DFT results

Within r²SCAN+rVV10, Cs2AuCrBr6 [I4/mmm] is found to have a magnetic moment per atom of 0.00 μB per atom.

TiMoAs2 [P21/m] was studied in r2SCAN, where its magnetic moment per atom equals 0.00 μB per atom.

Within r²SCAN+U, NiSiF6 [R-3] is found to have a magnetic moment per atom of 0.25 μB per atom.

BaV2N4 [I-4] was studied in r2SCAN, where its magnetic moment per atom equals 0.00 μB per atom.

KO2V [Pna21] was studied in r2SCAN, where its magnetic moment per atom equals 0.50 μB per atom.

Within r2SCAN, MgO7P2Sr [P21/c] is found to have a magnetic moment per atom of 0.00 μB per atom.

TiSnF6 [R-3] was studied in r²SCAN+U, where its magnetic moment per atom equals 0.00 μB per atom.

Within r2SCAN, GdGe2Ta2 [I4/mmm] is found to have a magnetic moment per atom of 1.43 μB per atom.

OsO2 [P42/mnm] was studied in r2SCAN, where its magnetic moment per atom equals 0.00 μB per atom.

HfZrI4 [P21/m] was studied in HSE06, where its magnetic moment per atom equals 0.00 μB per atom.

Within r2SCAN, C15 Ir2Zr is found to have a magnetic moment per atom of 0.00 μB per atom.

Within r²SCAN+rVV10, HNaO3Si [P21] is found to have a magnetic moment per atom of 0.00 μB per atom.

Within r2SCAN, C4N3Na [P-1] is found to have a magnetic moment per atom of 0.00 μB per atom.

Hf4LaZn8 [I4/mmm] was studied in r2SCAN (remark: the magnetic order is undecided), where its magnetic moment per atom equals 0.15 μB per atom.

BeCa2N4Re [I-4] was studied in r²SCAN+rVV10, where its magnetic moment per atom equals 0.00 μB per atom.

Li3NbSe4 [P-43m] was studied in HSE06, where its magnetic moment per atom equals 0.00 μB per atom.